LAK on r2SCAN geometries run on InGaZnO4 quenched into the amorphous state at 3 K ps⁻¹, O atom (bonded to 4 In and 1 Zn at 2.09 to 2.37 Å), undefected host, quenched structure no. 7 (remark: such values missed their lab check; a learned potential made the glass; the sign means little, as η is near 1) finished: ¹⁷O QCC (C_Q) = -0.71 MHz
transition-state theory on optB88-vdW//r2SCAN+rVV10 run on amorphous SiO2 surface bearing 4.1 OH groups per nm², trichloro(cyclopentadienyl)hafnium adsorbed on a full inhibitor layer of bis(dimethylamino)dimethylsilane (bound by SiMe2(NMe2)2 + H* → SiC4H12N* + C2H7N; 2.1 per nm²), less one molecule per cell,, supercell area 1.45 nm², p_gas = 10 Pa (remark: not checked against measurements; one patch of a glass that a learned potential made; the reference layer relaxed to a lower form; the slab has a lower form; with estimated vibrations) finished: log₁₀ of the equilibrium fractional surface coverage of the undissociated molecule at 250 °C, reactions excluded = -5.7